compound, system, functional, remark, smallest-magnitude principal value of the ²⁷Al hyperfine tensor [MHz], intermediate-magnitude principal component of A(²⁷Al) [MHz], ²⁷Al principal hyperfine constant A_ii (largest in magnitude) [MHz]
sapphire (aluminum oxide), "Vac_O–Hf_Al, charge -2, spin 1/2, about C1 symmetry, nucleus: Al with 5 O at 1.85 to 2.13 Å, 2.59 Å from the atom with the most spin", HSE06, the isotropic part lacks core polarization, 51.8, 56.7, 74.2